With PBEsol ΔSCF on r²SCAN+rVV10 geometries, we obtain for a surface O atom (bonded to Si, and to V of the adsorbate; 0.3 Å below the adsorbate-free surface's top heavy atom) beside the adsorbed product of the step O-VO(OiPr)2* + H → O-VO(OiPr)* + iPrOH (earlier: VO(OiPr)3 binds at O-H and loses OiPr as iPrOH) on SiO2(101) (α-cristobalite, single SiOH: 4.9 nm⁻²) (surface coverage 0.61 nm⁻²) (remark: its lab check passed, but had no case like this; the product may have lower forms) a BE(O 1s) relative to E_vac of the surface prior to adsorption (single-line experimental calibration) of 536.50 eV and an O 1s relative binding energy (substrate line set to zero) of -1.45 eV.